Calculated properties

[scalar-relativistic ωB97M-V] an isolated pair of neutral B and Mo atoms, lowest electronic state found, relative to the separate atoms (remark: not checked against measurements): interaction energy at a separation of 1.5 Å = -0.756 eV, interaction energy at a separation of 1.6 Å = -1.666 eV
[scalar-relativistic r2SCAN] free pair of neutral carbon and magnesium atoms, lowest-lying state found, measured from the free-atom dissociation limit (remark: not checked against measurements): interaction energy at a separation of 0.3 Å = 807.0 eV, interaction energy at a separation of 0.35 Å = 569.8 eV, interaction energy at a separation of 0.4 Å = 408.3 eV, interaction energy at a separation of 0.45 Å = 296.8 eV, interaction energy at a separation of 0.5 Å = 219.0 eV, interaction energy at a separation of 0.6 Å = 125.2 eV